Computed values

A Bi-on-Ti substitution (BiTi) in Ti<sub>2</sub>ON<sub>2</sub> (#1) was studied in r2SCAN, against HSE06's band edges, where its donor energy level below the bottom of the conduction band equals 0.89 eV, its defect acceptor level above the valence band edge equals 1.20 eV and its distance of the deepest charge transition level from the closer band edge equals 0.89 eV.
Within r2SCAN, against HSE06's band edges, a substitutional Mg atom (MgC) in diamond (carbon) is found to have a donor energy level below the bottom of the conduction band of 3.82 eV, a defect acceptor level above the valence band edge of 2.26 eV and a distance of the deepest charge transition level from the closer band edge of 2.26 eV.
Within r2SCAN+rVV10, against HSE06's band edges, a Sb-on-Se substitution (SbSe) in SiSe<sub>2</sub> (silicon diselenide) (#14) is found to have a donor energy level below the bottom of the conduction band of 2.35 eV, a defect acceptor level above the valence band edge of 1.99 eV, a distance of the deepest charge transition level from the closer band edge of 1.25 eV, a photon energy ħω_max at the maximum of the defect emission band of 1.77 eV and a defect capture barrier E<sub>b</sub> (classical) of 3.60 eV.
Within r2SCAN, against HSE06's band edges, O at an interstitial site (O<sub>i</sub>) in SnIn<sub>4</sub>Se<sub>4</sub> (#205) is found to have a donor energy level below the bottom of the conduction band of 1.32 eV and a distance of the deepest charge transition level from the closer band edge of 0.30 eV.
Al at an interstitial site (Al<sub>i</sub>) in GaCuOS (#14) was studied in a hydrogen-like model (on r2SCAN's band mass) (remark: a hydrogen-like estimate), where its donor energy level below the bottom of the conduction band equals 0.03 eV.
Bi on Te's site in Mg4CdTe5 (P3m1) was studied in r2SCAN+rVV10, against HSE06's band edges, where its donor energy level below the bottom of the conduction band equals 2.09 eV, its defect acceptor level above the valence band edge equals 1.08 eV and its distance of the deepest charge transition level from the closer band edge equals 1.08 eV.
Within r2SCAN, against HSE06's band edges, Mg at an interstitial site (Mg<sub>i</sub>) in CdCu<sub>2</sub>GeSeS<sub>3</sub> (#8) is found to have a donor energy level below the bottom of the conduction band of 0.56 eV and a distance of the deepest charge transition level from the closer band edge of 0.56 eV.
Within a hydrogen-like model (on r2SCAN's band mass), a Cd-on-Ag substitution (CdAg) in HgAg<sub>2</sub>GeSeS<sub>3</sub> (#8) (remark: a hydrogen-like estimate) is found to have a donor energy level below the bottom of the conduction band of 0.01 eV and a distance of the deepest charge transition level from the closer band edge of 0.01 eV.